Cd3MgSr (I-4m2, no. 119) by r²SCAN => share of sunlight that a flat surface absorbs 26 %, plasmonic quality −ε1/ε2 at 300 nm 1.13, reflectance at 300 nm 60 %, transmittance of daylight through a film 10 nm thick 43 %
Rb2RhInH6 (Fm-3m) by HSE => energy of formation -0.2 eV/atom
As2CaY (R-3m, no. 166) by r²SCAN => net moment 0.0 μB/atom
ClORh (Pmmn, no. 59) by r2SCAN+rVV10 => density 5.31 g/cm³, energy above competing phases 86 meV/atom, cohesive energy 4.18 eV/atom
Hf2PS (P-6m2, no. 187) by r²SCAN => volume 18 Å³/atom
I2La2P (P-3m1, no. 164) by GGA-PBEsol => rise of the phonon-limited resistivity with temperature at 300 K 0.36 % per K
NPtScTi2 (I4/mcm, no. 140) by r2SCAN+rVV10 => density 8.11 g/cm³, energy above competing phases -35 meV/atom, cohesive energy 6.46 eV/atom, states at Fermi level 0.29 per eV per atom
Os2Si2Th (I4/mmm, no. 139) by r²SCAN => phonon-limited resistivity at 300 K along the best direction in r2SCAN 13.73 μΩ cm, ratio of the highest to the lowest resistivity by direction in r2SCAN 2.41, phonon-limited resistivity at 77 K by Ziman's formula in r2SCAN 3.84 μΩ cm, rise of the phonon-limited resistivity with temperature at 300 K in r2SCAN 0.368 % per K, Drude lifetime of the electrons at 300 K in r2SCAN 11.7 fs, plasma energy in r2SCAN 4.30 eV
ordered TlIn0.5Ga0.5Te2 (I-42m, no. 121) by r2SCAN+rVV10 => net moment 0.0 μB/atom
AlPtSi (F-43m, no. 216) by GGA-PBEsol => density 8.55 g/cm³, states at Fermi level 0.33 per eV per atom
F9Ge3Rb2Tl (P3m1, no. 156) by r²SCAN => density 4.32 g/cm³, cohesive energy 3.96 eV/atom
ReCoSi (P4/nmm) by r²SCAN => net moment 0.0 μB/atom
LiPtSb (F-43m, no. 216) by r²SCAN => volume 19 Å³/atom
Cs2H6IrTl (Fm-3m, no. 225) by HSE => net moment 0.0 μB/atom
CdGeS4Sn (I-4, no. 82) by a fit to the RPA's screening (on r2SCAN's bands) => inverse range of the screening 1.23 Å⁻¹
YHgPb (I4/mmm) by r²SCAN => net moment 0.0 μB/atom
CGeLu2 (P63/mmc, no. 194) by r2SCAN+rVV10, for the best-conducting or the mean polarisation => energy of the lowest plasmon for the best-conducting or the mean polarisation 16.94 eV
2H-LiNbS2 (P63/mmc) by r2SCAN+rVV10 => density-of-states mass of the electrons 1.98 mₑ, electron mass in the lightest direction 0.48 mₑ, electron mass in the heaviest direction 0.70 mₑ, electrons' distance to the next band at their edge 0.74 eV, density-of-states mass of the holes 0.57 mₑ, hole mass in the lightest direction 0.55 mₑ
Na2PtTe2 (Immm) by r2SCAN, of the electrons alone, at long wavelengths => birefringence 1.318, refractive index 2.805
BPd6Y2 (P4/mmm, no. 123) by r²SCAN => spin polarisation of the current, negative for the minority spin 0.0 %, lowest plasma frequency of any direction 1.87 eV, highest plasma frequency of any direction 3.49 eV, resistivity times mean free path 22.1 10⁻¹⁶ Ω m², resistivity times mean free path, along the best axis 17.0 10⁻¹⁶ Ω m², resistivity times mean free path, along the worst axis 54.7 10⁻¹⁶ Ω m²
Dy3Hg3Sn2 (Cmcm, no. 63) by r²SCAN => volume 25 Å³/atom
HfMgN2 (I41/amd, no. 141) by HSE => energy of formation -1.5 eV/atom
PtSr2 (Pnma, no. 62) by r2SCAN, from the optical spectrum => plasma energy of the free electrons 2.05 eV
NiTe2 (Pa-3, no. 205) by GGA-PBEsol => net moment 0.0 μB/atom